With r2SCAN, we obtain for Mg1 O2 Zn1 in I4<sub>1</sub>/amd a lattice parameter a of 4.228 Å, a unit cell dimension c of 8.517 Å, a ρ<sub>calc</sub> of 5.309 g/cc, a mean nearest-neighbor separation of 2.096 Å and a minimum atomic pair distance r<sub>min</sub> of 2.090 Å.

With HSE06, we obtain for an Ir-on-Si substitution (site 1 of 2) in O2 Si1 in Ibam (8.33% Ir substitution) a lattice parameter a of 5.087 Å, a cell length b of 10.80 Å, a unit cell dimension c of 9.020 Å, an average nearest-neighbor distance at the 4-coordinate dopant site of 1.893 Å and an atomic volume change ΔΩ/Ω<sub>0</sub> of 1.135 %.

With r2SCAN, we obtain for a Zn-on-Al substitution in Al1 As1 In3 Sb3 in Amm2 (1/4 substitution) a lattice parameter a of 4.487 Å, a cell length b of 8.921 Å, a unit cell dimension c of 12.73 Å, an average nearest-neighbor distance at the 4-coordinate dopant site of 2.636 Å and an atomic volume change ΔΩ/Ω<sub>0</sub> of -0.399 %.

With HSE06, we obtain for a Ru-on-vanadium substitution in Mg3 O8 V2 in Cmce (1/4 substitution) a lattice parameter a of 6.048 Å, a cell length b of 11.48 Å, a unit cell dimension c of 8.344 Å, an average nearest-neighbor distance at the 4-coordinate dopant site of 1.816 Å and an atomic volume change ΔΩ/Ω<sub>0</sub> of 1.334 %.

With r2SCAN, we obtain for a F-on-O substitution (site 2 of 3) in Hf1 O8 Ti3 in Immm (1/32 substitution) a lattice parameter a of 6.068 Å, a cell length b of 6.542 Å, a unit cell dimension c of 6.659 Å, an average nearest-neighbor distance at the 3-coordinate dopant site of 2.177 Å and an atomic volume change ΔΩ/Ω<sub>0</sub> of 0.700 %.

Calculations on an In-on-Mg substitution in Ca1 Ir1 Mg2 in Cmcm (1/16 substitution) with r2SCAN yield a lattice parameter a of 4.250 Å, a cell length b of 10.36 Å, a unit cell dimension c of 8.017 Å, an average nearest-neighbor distance at the 12-coordinate dopant site of 3.143 Å and an atomic volume change ΔΩ/Ω<sub>0</sub> of 0.150 %.

Calculations on As2 In5 N2 P1 in Imm2 with r2SCAN yield a lattice parameter a of 3.952 Å, a cell length b of 20.17 Å, a unit cell dimension c of 5.506 Å, a ρ<sub>calc</sub> of 5.924 g/cc, a mean nearest-neighbor separation of 2.336 Å and a minimum atomic pair distance r<sub>min</sub> of 2.190 Å.

Calculations on Ga1 In5 Se2 Te4 in P3m1 with r2SCAN yield a lattice parameter a of 4.277 Å and a unit cell dimension c of 21.12 Å.

Calculations on Ag2 La1 Pd4 in I4/mmm with r2SCAN yield a lattice parameter a of 6.848 Å and a unit cell dimension c of 5.444 Å.

Calculations on a Zr-on-La substitution (9-fold site) in As5 La8 P1 in I-4 (1/16 substitution) with r2SCAN yield a lattice parameter a of 9.105 Å, a unit cell dimension c of 9.213 Å, an average nearest-neighbor distance at the 9-coordinate dopant site of 3.249 Å and an atomic volume change ΔΩ/Ω<sub>0</sub> of -1.821 %.

With r2SCAN, we obtain for a N-on-C substitution (next to 3 Si and 1 Ti) in C5 Nb1 Si2 Ti2 in P3m1 (1/15 substitution) a lattice parameter a of 3.216 Å, a unit cell dimension c of 13.57 Å, an average nearest-neighbor distance at the 4-coordinate dopant site of 1.984 Å and an atomic volume change ΔΩ/Ω<sub>0</sub> of -0.648 %.

Calculations on a Co-on-Ni substitution (site 2 of 3) in Fe7 Ni6 Pt1 in P4/mmm (8.33% Co substitution) with PBEsol yield a lattice parameter a of 2.533 Å, a unit cell dimension c of 24.50 Å, an average nearest-neighbor distance at the 12-coordinate dopant site of 2.487 Å and an atomic volume change ΔΩ/Ω<sub>0</sub> of 0.040 %.

Calculations on a Bi-on-S substitution (site 2 of 4) in Hf1 S4 Se4 Zr3 in P1 (1/8 substitution) with r²SCAN+D3(BJ) yield a lattice parameter a of 3.731 Å, a cell length b of 6.391 Å, a unit cell dimension c of 13.02 Å, an average nearest-neighbor distance at the 3-coordinate dopant site of 3.063 Å and an atomic volume change ΔΩ/Ω<sub>0</sub> of 2.461 %.

Calculations on O4 Se1 Te1 in Cc with HSE06 yield a lattice parameter a of 8.105 Å, a cell length b of 12.68 Å and a unit cell dimension c of 4.517 Å.

With PBEsol, we obtain for a W-on-Ta substitution in Fe3 Ni1 Ta2 in R-3m (1/8 substitution) a lattice parameter a of 4.686 Å, a unit cell dimension c of 11.75 Å, an average nearest-neighbor distance at the 16-coordinate dopant site of 2.787 Å and an atomic volume change ΔΩ/Ω<sub>0</sub> of -0.600 %.

Calculations on Pt5 Zn4 Zr1 in P4/mmm with r2SCAN yield a lattice parameter a of 2.907 Å, a unit cell dimension c of 17.58 Å, a ρ<sub>calc</sub> of 14.84 g/cc, a mean nearest-neighbor separation of 2.679 Å and a minimum atomic pair distance r<sub>min</sub> of 2.643 Å.

Calculations on As3 Ga5 P1 Sb1 in R3m with r2SCAN yield a lattice parameter a of 4.046 Å and a unit cell dimension c of 49.55 Å.

Calculations on an In-on-Si substitution in β-K2SO4-type Ba<sub>2</sub>SiO<sub>4</sub> (1/4 substitution) with HSE06 yield a lattice parameter a of 7.592 Å, a cell length b of 5.710 Å, a unit cell dimension c of 10.83 Å, an average nearest-neighbor distance at the 4-coordinate dopant site of 2.040 Å and an atomic volume change ΔΩ/Ω<sub>0</sub> of 4.631 %.

Calculations on Pb substituting for Sb in a sheet of GeSbTe3 (1 in 8) with r2SCAN yield a lattice parameter a of 4.147 Å, a cell length b of 7.064 Å, a thickness d from the bottommost to the topmost atom of 7.399 Å, an average nearest-neighbor distance at the 6-coordinate dopant site of 3.154 Å and a per-atom area change ΔA/A<sub>0</sub> of 0.288 %.

Calculations on C2 Ir1 Ta4 in Cmcm with r2SCAN yield a lattice parameter a of 3.152 Å, a cell length b of 10.86 Å and a unit cell dimension c of 11.36 Å.

With r2SCAN, we obtain for Y4Ag in I4/m a lattice parameter a of 8.945 Å and a unit cell dimension c of 3.688 Å.

With HSE06, we obtain for Cd1 Hg1 Te2 in P3m1 a lattice parameter a of 4.637 Å, a unit cell dimension c of 15.20 Å, a ρ<sub>calc</sub> of 6.667 g/cc, a mean nearest-neighbor separation of 2.841 Å and a minimum atomic pair distance r<sub>min</sub> of 2.840 Å.

With r2SCAN, we obtain for S8 Sn1 Ti2 W1 in C2/m a lattice parameter a of 11.78 Å, a cell length b of 6.925 Å and a unit cell dimension c of 7.367 Å.

With r2SCAN, we obtain for Co2Cu3 in C2/m a lattice parameter a of 4.346 Å, a cell length b of 12.62 Å, a unit cell dimension c of 2.482 Å, a ρ<sub>calc</sub> of 9.166 g/cc, a mean nearest-neighbor separation of 2.460 Å and an average distance from Co to its 12 nearest neighbors of 2.501 Å.

Calculations on Al2 Co1 Cu1 in Fm-3m with r2SCAN yield a lattice parameter a of 5.778 Å.

Calculations on Pt7Cu4 in P-1 with r2SCAN yield a lattice parameter a of 4.673 Å, a cell length b of 4.717 Å and a unit cell dimension c of 7.167 Å.

Calculations on a Pd-on-Cu substitution in Cu2 Ge1 Te3 in Cm (1/10 substitution) with r2SCAN yield a lattice parameter a of 7.342 Å, a cell length b of 12.69 Å, a unit cell dimension c of 4.268 Å, an average nearest-neighbor distance at the 4-coordinate dopant site of 2.604 Å and an atomic volume change ΔΩ/Ω<sub>0</sub> of 0.472 %.

Calculations on N1 O1 Sc2 in C2/c with r2SCAN yield a lattice parameter a of 6.321 Å, a cell length b of 12.62 Å, a unit cell dimension c of 5.472 Å, a ρ<sub>calc</sub> of 4.461 g/cc, a mean nearest-neighbor separation of 2.202 Å and an angle between the a and c axes of the conventional cell of 125.1 deg.

Calculations on Au2 Ga2 Mg1 Sr1 in P-3m1 with r2SCAN yield a lattice parameter a of 4.461 Å and a unit cell dimension c of 7.458 Å.

With r2SCAN, we obtain for Cu2 Hg1 S2 Se2 Sn1 in C2 a lattice parameter a of 12.55 Å, a cell length b of 5.720 Å and a unit cell dimension c of 5.732 Å.

With PBEsol, we obtain for S substituting for B in UCo4B in P6/mmm (25% S) (remark: doubtful) a lattice parameter a of 4.825 Å, a unit cell dimension c of 6.949 Å, an average nearest-neighbor distance at the 6-coordinate dopant site of 2.128 Å and an atomic volume change ΔΩ/Ω<sub>0</sub> of 2.536 %.

With r2SCAN, we obtain for Ge1 Pd4 in Cmmm a lattice parameter a of 4.021 Å, a cell length b of 9.996 Å, a unit cell dimension c of 3.930 Å, a ρ<sub>calc</sub> of 10.48 g/cc, a mean nearest-neighbor separation of 2.478 Å and a minimum atomic pair distance r<sub>min</sub> of 2.468 Å.